First-principles data

* orthorhombic ordered NbAs0.375P0.625 in Amm2, O_P (site 4 of 4), 1 in 10: mBEEF theoretical gap between the highest occupied and lowest unoccupied levels 0.000 eV
* trigonal Be3HgZn2Te6 (beryllium mercury zinc telluride) in P3m1, V_Te^{0} (next to 3 Be and 1 Hg), 36-atom cell: DSH (remark: doubtful: the moment doesn't fit the electron count, so bands are partly filled on this k-mesh) theoretical gap between the highest occupied and lowest unoccupied levels 0.000 eV, total magnetic moment per cell 1 Bohr magnetons, largest atomic spin magnetic moment 0.136 Bohr magnetons
* RbKAlF5 in Pmmm, O substituting for F (2-fold site), 1 in 20: LC-ωPBE theoretical gap between the highest occupied and lowest unoccupied levels 9.763 eV, total magnetic moment per cell 1 Bohr magnetons, largest atomic spin magnetic moment 0.818 Bohr magnetons
* beta-TeO3, Rh_Te, 1 in 8: PBEsol theoretical gap between the highest occupied and lowest unoccupied levels 0.228 eV
* Fr2SiCl6 in Fm-3m, S substituting for Cl, 1 in 24: r²SCAN (remark: doubtful: the cell's symmetry or starting geometry may have kept it from a lower structure) theoretical gap between the highest occupied and lowest unoccupied levels 0.000 eV
* monoclinic SrZnC2N4 in P21/m, O_N (site 2 of 3), 1 in 16: PBEsol theoretical gap between the highest occupied and lowest unoccupied levels 0.669 eV
* Mg6Cd15Sb2Te19 in Cm, close pair: HSE06 theoretical gap between the highest occupied and lowest unoccupied levels 1.284 eV
* tetragonal Cu2ZnGeTe4 in I-42m, Hg_Cu, 1 in 8: HSE06 theoretical gap between the highest occupied and lowest unoccupied levels 0.000 eV
* tetragonal Cs2PtHgBr6 (cesium platinum mercury bromide) in I4/mmm, V_Br^{0} (next to 1 Pt), 30-atom cell: r²SCAN theoretical gap between the highest occupied and lowest unoccupied levels 0.186 eV
* trigonal Hf3Ti3TeS5Se6 in P31m, middle pair: mBEEF theoretical gap between the highest occupied and lowest unoccupied levels 0.130 eV
* hexagonal LiO in P63/mmc, Sc_Li (site 1 of 2), 1 in 16: PBEsol theoretical gap between the highest occupied and lowest unoccupied levels 0.201 eV
* monoclinic In3Ga4PAs6 in Cm, Ge_As (site 5 of 6), 16.7% Ge: HSE06 theoretical gap between the highest occupied and lowest unoccupied levels 0.000 eV
* Pb2Sn2S3Se in P4mm: HSE06 theoretical gap between the highest occupied and lowest unoccupied levels 0.214 eV
* monoclinic CaZnTeO5 in C2/c, Zn_Te^{0}, 32-atom cell: DD-r²SCANH theoretical gap between the highest occupied and lowest unoccupied levels 1.617 eV, total magnetic moment per cell 2 Bohr magnetons, largest atomic spin magnetic moment 0.960 Bohr magnetons
* Ti2Ni-type Hf2Pt: BLYP theoretical gap between the highest occupied and lowest unoccupied levels 0.000 eV
* In3GaP2As2 in P-4m2, Zn substituting for In (site 3 of 3), 1 in 12: PBEsol theoretical gap between the highest occupied and lowest unoccupied levels 0.000 eV